DFT results

r²SCAN predicts that TiRh2Sn2(011) [Pmmn, No. 59] has a workfunction of 4.55 eV.
RPBE predicts that the (100) surface of PtBiSb [P213] has a RPBE adsorption energy of H of 0.13 eV, a ΔE_OH* (RPBE) of 0.45 eV and a difference in adsorption energy (H minus OH) calculated with the RPBE functional of -0.32 eV.
r²SCAN+rVV10 gives PtTl [P63/mmc, No. 194] an atomic volume of 21.4 Å³/atom.
r²SCAN gives the F_i defect in Fe7Ni5 [Cmmm, No. 65] a binding energy of a single interstitial F atom of 0.02 eV, a ΔV_rel(F_i) of 12.7 Å^3 and a change in total magnetic moment of the cell on adding one F atom of 0.70 Bohr magnetons.